Calculated properties

We ran r²SCAN+rVV10 on the reaction Zr* + 4 F* + 3 iPrOH(g) → Zr vacancy + ZrF(OiPr)3(g) + 3 HF(g) at a top Zr atom (originally bonded to 6 F; already out on the surface, 6.4 Å from its lattice site) on fluorinated (-111)-oriented slab of monoclinic ZrO2 with 18.0 × 10¹⁴ fluorine atoms per cm² (in a rebuilt form of the surface, 1.33 nm² cell) (remark: this method missed its lab check on which materials etch; the surface has many rebuilt forms, and lower ones may exist; the surface is metastable, as it has a lower form) and found that its ΔE_rxn per atom removed (overall reaction) is 3.79 eV.

When the reaction Sn* + 4 F* + 2 N2H4(g) → Sn vacancy + SnF4(N2H4)2(g) at a top Sn atom (originally bonded to 6 F) on SnF4(001) slab (1.65 nm² cell) is calculated with rev-vdW-DF2//r²SCAN+rVV10 (remark: not checked against measurements), the ΔE_rxn per atom removed (overall reaction) is 0.78 eV.

When the reaction Al* + 3 F* + 3 iPrOH(g) → Al(OiPr)3(g) + 3 HF(g) at the added Al atom (originally bonded to 5 F) on α-AlF3(01-12) plus one AlF3 unit (1.92 nm² cell) is calculated with r²SCAN+rVV10 (remark: this method missed its lab check on which materials etch), the ΔE_rxn per atom removed (overall reaction) is 5.00 eV.

We ran HSE06-D3(BJ)//r²SCAN+rVV10 on the reaction Ga* + 3 F* + NH3(g) → Ga vacancy + GaF2(NH2)(g) + HF(g) at a top Ga atom (originally bonded to 5 F) on 5-fold site on the GaF3(01-12) surface (2.01 nm² cell) (remark: r2SCAN+rVV10 missed its lab check on which materials etch) and found that its ΔE_rxn per atom removed (overall reaction) is 4.43 eV.

When the reaction Al* + 3 HCl(g) + NMe3(g) → Al vacancy holding 3 H + AlCl3(NMe3)(g) at a top Al atom (originally bonded to 3 O) on unmodified α-Al2O3(0001) surface (1.37 nm² cell) is calculated with RPBE//r²SCAN+rVV10 (remark: not checked against measurements), the ΔE_rxn per atom removed (overall reaction) is -2.53 eV.

We ran HSE06-D3(BJ)//r²SCAN+rVV10 on the reaction Zr* + 4 F* + H2(g) → Zr vacancy + ZrHF3(g) + HF(g) at a top Zr atom (originally bonded to 6 F) on amorphous ZrF4 model (1.39 nm² cell) (remark: r2SCAN+rVV10 missed its lab check on which materials etch; one site of one small amorphous model) and found that its ΔE_rxn per atom removed (overall reaction) is 4.79 eV.

When the etch reaction ScF3(s) + 2 CF3COOH(g) → ScF(CF3COO)2(g) + 2 HF(g) of bulk crystalline ScF3 (Pm-3m) is calculated with RPBE//r²SCAN+rVV10 (remark: only r2SCAN+rVV10 has a lab check's verdict), the ΔE_rxn per atom removed (overall reaction) is 2.38 eV.

We ran HSE06-D3(BJ)//r²SCAN+rVV10 on the reaction Zr* + 4 F* + 4 Si(CH3)3(OCH3)(g) → Zr(OCH3)4(g) + 4 SiF(CH3)3(g) at the added Zr atom (originally bonded to 6 F) on β-ZrF4(100) with one added ZrF4 unit (1.54 nm² cell) (remark: r2SCAN+rVV10 missed its lab check on which materials etch) and found that its ΔE_rxn per atom removed (overall reaction) is 1.34 eV.

We ran ωB97M-V//r²SCAN+rVV10 on the reaction Ca* + 2 F* + 2 H(Me2amd)(g) → Ca vacancy + Ca(Me2amd)2(g) + 2 HF(g) (Me2amd = N,N'-dimethylacetamidinate) at a top Ca atom (originally bonded to 7 F) on CaF2(111) (1.52 nm² cell) (remark: r2SCAN+rVV10 missed its lab check on which materials etch) and found that its ΔE_rxn per atom removed (overall reaction) is 7.26 eV.